Computed values

Ba6 Mo2 N6 O1 [R-3] | GGA-PBEsol | calculated minimum vertical band gap 0.873 eV
O2 S1 Yb2 [P-3m1], at 6 GPa | HSE06+BSE | refractive index at λ = 589 nm from the Bethe–Salpeter equation 2.332
Be1 S3 Te1 Zn3 [Amm2] | HSE | heat of formation -0.84 eV per atom
Cl1 Cu1 La1 O7 Sb2 [P4/mmm], at 3 GPa | r²SCAN | length of lattice vector a 3.841 Å | unit-cell edge length c 11.74 Å | calculated density 5.691 g/cm3 | mean nearest-neighbor separation 2.046 Å | minimum distance from La to its nearest neighbors 2.595 Å | d_max from La to its first coordination shell 2.716 Å
Hf8 Ta1 [I4/mmm] | GGA-PBEsol | volume 21.0 Å^3/atom
Ti12FeCo3 [C2/m] | vdW-DF | density of electronic states g(E) within roughly 0.4 eV on either side of the Fermi level 1.241 states/eV per atom
ordered In2.5Al0.5N2Sb [P3m1] | r²SCAN | density of electronic states g(E) within roughly 0.4 eV on either side of the Fermi level 0.231 states/eV per atom
NbSe2 [P63mc], -0.5% uniaxial strain along [11-20] | BEEF-vdW | calculated VBM–CBM gap 0.00 eV; vs measured: unstrained NbSe2 (P63/mmc): band gap = 0 eV (a metal, no gap)
Au5Zn3 [P4/mmm], at 10 GPa | GGA-PBEsol | calculated VBM–CBM gap 0.00 eV
Ag1 La2 Pd2 [Cmmm], -3% biaxial strain in the (001) plane, other dimensions held | r²SCAN | mean nearest-neighbor separation 2.815 Å | minimum distance from La to its nearest neighbors 2.953 Å | d_max from La to its first coordination shell 3.381 Å
Mg3 Mo1 N3 [Cmcm], +1.6% biaxial strain in the (001) plane, other dimensions held | PET-OMAD-S (machine-learned potential) (remark: doubtful: it relaxed to a cell whose proportions differ from the given one's by over 8%) | E_strain 2.746 meV per atom | average in-plane stress (tensile positive) 3.979 GPa
La1 Mg2 Nd1 [Fm-3m] | PET-OMat-S (machine-learned potential) (remark: not the ground state) | heat of formation -0.11 eV per atom